First-principles data

At the DFT-HSE06 level, Ir on the Te site (IrTe) in α-tellurium dioxide (P41212) shows a r_min(Ir–O), charge state q = +2 of 1.76 Å, a Δr(Ir) from the lattice site, q = +2 of 0.34 Å, a r_min(Ir–O), charge state q = +1 of 1.76 Å, a Δr(Ir) from the lattice site, q = +1 of 0.34 Å, a r_min(Ir–O), charge state q = 0 of 1.82 Å and a Δr(Ir) from the lattice site, q = 0 of 0.26 Å.
At the DFT-HSE06 level, Ir on Ba's site in tetragonal BaTiO3 (P4mm) (remark: the perfect host is probably unstable at 0 K) shows a r_min(Ir–O), charge state q = +5 of 1.66 Å, a Δr(Ir) from the lattice site, q = +5 of 0.98 Å, a r_min(Ir–O), charge state q = +4 of 1.71 Å, a Δr(Ir) from the lattice site, q = +4 of 0.97 Å, a r_min(Ir–O), charge state q = +3 of 1.91 Å and a Δr(Ir) from the lattice site, q = +3 of 0.97 Å.